DFT results

SnPdMg(111) surface (space group F-43m) by RPBE (remark: relaxed again to a volume 11% larger than its try's) → ΔE_H (RPBE) -0.10 eV, CO adsorption energy using the revised PBE functional of Hammer, Hansen and Nørskov -0.79 eV, RPBE-calculated ΔE<sub>ads</sub>(H) − ΔE<sub>ads</sub>(CO) 0.69 eV
Ni2GdGe2 (space group I4/mmm), (001) surface by RPBE → ΔE_H (RPBE) -0.07 eV, CH<sub>3</sub> adsorption energy using the revised PBE functional of Hammer, Hansen and Nørskov 0.69 eV, RPBE-calculated ΔE<sub>ads</sub>(H) − ΔE<sub>ads</sub>(CH<sub>3</sub>) -0.76 eV
NiCo<sub>2</sub>Ta(001) surface (space group C2/m) by RPBE → ΔE_H (RPBE) -0.67 eV, ΔE_N (RPBE) -0.58 eV, difference in energy of adsorption (H minus N) at the GGA-RPBE level -0.09 eV
PtSrP(110) surface (space group P2<sub>1</sub>3) by RPBE → ΔE_H (RPBE) -0.31 eV, ΔE_N (RPBE) 0.66 eV, difference in energy of adsorption (H minus N) at the GGA-RPBE level -0.97 eV
SnIn<sub>2</sub>Pd<sub>2</sub>Mg(0001) surface (space group R3m) by RPBE (remark: relaxed again to a volume 12% larger than its try's) → ΔE_H (RPBE) 0.28 eV, CO adsorption energy using the revised PBE functional of Hammer, Hansen and Nørskov -0.33 eV, RPBE-calculated ΔE<sub>ads</sub>(H) − ΔE<sub>ads</sub>(CO) 0.60 eV
YTmBC<sub>2</sub>(110) surface (space group I4mm) by RPBE → ΔE_H (RPBE) -0.61 eV
TiNbPd8 (space group Pmm2), (001) surface by RPBE → ΔE_H (RPBE) -0.11 eV, OH adsorption energy using the revised PBE functional of Hammer, Hansen and Nørskov 0.74 eV, RPBE-calculated ΔE<sub>ads</sub>(H) − ΔE<sub>ads</sub>(OH) -0.85 eV
MnBi2 (space group I4/mcm), (110) surface by RPBE → ΔE_H (RPBE) 0.48 eV, CH<sub>3</sub> adsorption energy using the revised PBE functional of Hammer, Hansen and Nørskov 1.32 eV, RPBE-calculated ΔE<sub>ads</sub>(H) − ΔE<sub>ads</sub>(CH<sub>3</sub>) -0.84 eV